Within PBE, the (11-20) surface of Br2PRbTi in P-6m2, #187 (4.2 Å film) is found to have an electron affinity (EA) of 2.68 eV.

The (100) surface of ZrGeO4 (zirconium germanate) in I-4m2, #119 (5.8 Å film) was studied in PBEsol, where its electron affinity (EA) equals 3.95 eV.

The (001) surface of zabuyelite (lithium carbonate) in C2/c, #15 (5.6 Å film) was studied in PBE, where its electron affinity (EA) equals 1.02 eV.

The (100) surface of ordered Sn0.5Ge0.5O2 in P-421m, #113 (9.2 Å film) was studied in LDA, where its electron affinity (EA) equals 6.54 eV.

The (100) surface of HfSnO4 in Cmmm (6.8 Å film) was studied in PW91, where its electron affinity (EA) equals 5.89 eV.

The (11-20) surface of ordered In0.5Ga0.5N in P3m1, #156 (5.0 Å film) was studied in PBEsol, where its electron affinity (EA) equals 4.71 eV.

In experiments on Al2O3 (phase not stated), the electron affinity is 1.35 eV. The (11-20) surface of Al2O3 (alumina) in R-3, #148 (4.8 Å film) was studied in PBE, where its electron affinity (EA) equals 3.40 eV.

Within RPBE+D3, a two-dimensional structure of SiS2 (silicon disulfide) in P42/nmc, #137 (2 layers) is found to have an electron affinity (EA) of 3.89 eV.